DFT results

- Ga1 O8 Sc1 Ta2 in #8: MACE-MPA-0 (machine-learned potential) (remark: without LO-TO splitting) top optical phonon 854 cm⁻¹
- Cl6 Li2 Rb1 Sb1 in #148: GGA-PBEsol (remark: without LO-TO splitting) top optical phonon 310 cm⁻¹
- Cu1 P1 Pt1 S2 in #36: GGA-PBEsol (remark: without LO-TO splitting) top optical phonon 471 cm⁻¹
- F6 Li1 N1 Rb2 in #225: PET-MAD-S 1.6 (machine-learned potential) (remark: without LO-TO splitting) top optical phonon 483 cm⁻¹
- N2 Pb1 Si1 V4 in #10: r²SCAN (remark: without LO-TO splitting) top optical phonon 698 cm⁻¹
- N6 Ta1 W4 Zr1 in #187: MACE-MPA-0 (machine-learned potential) (remark: without LO-TO splitting) top optical phonon 553 cm⁻¹
- Ge1 Mo2 Pd2 Si1 in #26: GGA-PBEsol (remark: without LO-TO splitting) top optical phonon 391 cm⁻¹
- Ga1 Y3 Zn2 in #164: SevenNet-0 (machine-learned potential) (remark: without LO-TO splitting) top optical phonon 124 cm⁻¹